Computed values

monoclinic ZrO2 [P21/c], C on O's site next to C on O's site, charge -1, spin 1/2, on the O site with 4 Zr at a mean 2.21 Å and the O site with 3 Zr at a mean 2.09 Å, about C1 symmetry, nucleus: Zr with 5 O at 2.04 to 2.51 Å and 2 C at 2.14 to 2.18 Å, 2.18 Å from the atom with the most spin / r²SCAN on HSE06 geometries (remark: hardly checked against measurements for such a metal; this charge is never the stable one; much of the isotropic part may be the PAW potential's error; the isotropic part is numerically unsure by about 3 MHz; the orbital term is left out, and may be large; the isotropic part lacks core polarization; in a test radical the isotropic part was over 25% off the all-electron value) / isotropic component of the ⁹¹Zr hyperfine tensor: 10.7 MHz
HfZrO4 (HZO) [Pc], N-Si pair (N_{O}–Si_{Hf}), polar orthorhombic phase, Hf and Zr in alternate (001) planes, charge 0, spin 1/2, on the O site with 2 Hf and 1 Zr at a mean 2.11 Å, about C1 symmetry, nucleus: Zr with 6 O at 2.11 to 2.31 Å and 1 N at 2.32 Å, 2.32 Å from the atom with the most spin / DD-PBE0 on HSE06 geometries (remark: this charge is never the stable one; the isotropic part is numerically unsure by about 3 MHz; the isotropic part lacks core polarization) / isotropic component of the ⁹¹Zr hyperfine tensor: 13.2 MHz